Calculated properties

When ZrPtGa (P-62m) is calculated with HSE06 (remark: not checked against measurements; the lattice has imaginary phonons at 295 K in one or more functionals), the specific Sharvin conductance, (0001) plane is 0.529 ×10¹⁵ S/m², the specific Sharvin conductance, (10-10) plane is 0.0579 ×10¹⁵ S/m², the specific Sharvin conductance, (11-20) plane is 0.0575 ×10¹⁵ S/m², the specific Sharvin conductance, (10-11) plane is 0.457 ×10¹⁵ S/m² and the direction-averaged specific Sharvin conductance is 0.269 ×10¹⁵ S/m².

We ran PBEsol on YCoSi2 (Cmcm) (remark: not checked against measurements) and found that its specific Sharvin conductance, (111) plane is 0.705 ×10¹⁵ S/m² and its direction-averaged specific Sharvin conductance is 0.605 ×10¹⁵ S/m².

We ran TASK on Ni3Sn4 (C2/m) (remark: not checked against measurements) and found that its specific Sharvin conductance, (001) plane is 0.488 ×10¹⁵ S/m², its specific Sharvin conductance, (100) plane is 0.411 ×10¹⁵ S/m², its specific Sharvin conductance, (010) plane is 0.627 ×10¹⁵ S/m², its specific Sharvin conductance, (110) plane is 0.607 ×10¹⁵ S/m², its specific Sharvin conductance, (101) plane is 0.430 ×10¹⁵ S/m² and its specific Sharvin conductance, (011) plane is 0.606 ×10¹⁵ S/m².

When ScPtGa (Pnma) is calculated with r2SCAN (remark: not checked against measurements), the specific Sharvin conductance, (111) plane is 0.580 ×10¹⁵ S/m² and the direction-averaged specific Sharvin conductance is 0.554 ×10¹⁵ S/m².